Simulation summary

[r²SCAN+rVV10] (11-20)-oriented Pd5AgSn3 surface (P63/mcm), thickness t = 7.9 Å: specific surface energy = 1.45 J/m²
[PBEsol+DMFT] Co8Al7W (Fd-3m), two widely spaced dopants: maximum long-time d-shell magnetic moment in the paramagnetic phase = 0.334 μB, maximum instantaneous local moment of a d shell = 1.386 μB
[r²SCAN+rVV10] NiCr2TiO6 (R3), Bi_Ti center, 1 out of 4: total spin moment per cell = 15 μB, largest local spin magnetic moment μ_spin = 2.533 μB
[PET-OMat-S (machine-learned potential)] Li4BaBi2 (R-3m): bulk elastic modulus = 25 GPa
[SG4] LiTlZnSe2 (C2/m): electron band mass = 0.28 m_e
[PBEsol+SOC] ZrMoO4 (Cmmm): near-Fermi-level density of states (DOS, window half-width ≈ 0.2 eV) = 0.342 states/eV per atom, largest local spin magnetic moment μ_spin = 1.672 μB, max. abs. orbital moment on a single atom = 0.086 μB
[DFT (r2SCAN)] NbPtSi (Pnma), (001) surface, 14.7 Å film: work function φ = 4.52 eV
[Stillinger-Weber (force field)] Zn6TeSe5 (C2): GH = 25.30 GPa, polycrystalline Young's modulus (Hill) = 69.39 GPa, highest zone-center phonon frequency of the computed cell = 292.8 1/cm, energy of mixing ΔE_mix (reference states: ZnTe and ZnSe, both in space group P6422) = 13.65 meV atom⁻¹, Poisson's ratio (Voigt–Reuss–Hill average) = 0.371, speed of sound (longitudinal, polycrystalline) = 4.711 km s⁻¹